Computed values

DFT-PBEsol run on Sc₆CoNi₃Zn₂ in I4mm, no. 107, +1.6% biaxial strain parallel to (001) finished: calculated Eg = 0.0 eV
DFT-HSE06 run on Sr₃Mg₂Cu₂As₄ in P3̄m1, no. 164 finished: calculated Eg = 1.0 eV